Calculated properties

NiSn2 (space group Pnma) by LDA (remark: doubtful: it includes the strain energy of another functional's geometry) -> formation energy -0.2 eV/atom
PdY3 (space group Pnma) by GGA-PBEsol -> formation energy -0.5 eV/atom
Au8V (space group I4/mmm) by HSE (remark: not the ground state; doubtful: it includes the strain energy of another functional's geometry) -> formation energy -0.1 eV/atom
SrHN (space group Cmcm) by HSE -> formation energy -0.7 eV/atom
YPo (space group Fm-3m) by r2SCAN+D3(BJ)-ATM+SOC (remark: doubtful: it includes the strain energy of another functional's geometry) -> formation energy -1.0 eV/atom
Tl2LaRbBr6 (space group R3) by r²SCAN -> formation energy -1.8 eV/atom
SnNbTaTe6 (space group Cm) by rSCAN (remark: doubtful: it includes the strain energy of another functional's geometry) -> formation energy -0.4 eV/atom
Ca3SiO (space group Imma) by HSE -> formation energy -1.5 eV/atom